DFT results

## ordered Hf0.5Zr0.5O2 [#65], P-on-Hf substitution, best-case growth conditions for incorporation, μ_P = 0 eV and μ_Hf = -4.33 eV with the elemental standard states as zero
r2SCAN with HSE06 band edges results
remark: the host itself is unstable; the chemical potentials are unsure; not checked against measurements
defect formation energy of the +1 charge state for EF at the valence band edge: -0.20 eV
defect formation energy of the 0 charge state for EF at the valence band edge: 3.65 eV
defect formation energy of the -1 charge state for EF at the valence band edge: 6.58 eV
formation energy (EF = Eg/2): 2.44 eV

## 4H-carborundum, Ni-on-Si substitution, Wyckoff site 2b, coordination number 4 with C ligands, mean distance 1.89 Å, optimal growth conditions for this dopant, elemental-referenced chemical potentials -0.49 eV (Ni) and -0.59 eV (Si)
r2SCAN with HSE06 band edges results
remark: not checked against measurements
defect formation energy of the +2 charge state for EF at the valence band edge: 3.12 eV
defect formation energy of the +1 charge state for EF at the valence band edge: 3.47 eV
defect formation energy of the 0 charge state for EF at the valence band edge: 4.28 eV
defect formation energy of the -1 charge state for EF at the valence band edge: 5.55 eV
defect formation energy of the -2 charge state for EF at the valence band edge: 8.19 eV
formation energy (EF = Eg/2): 3.98 eV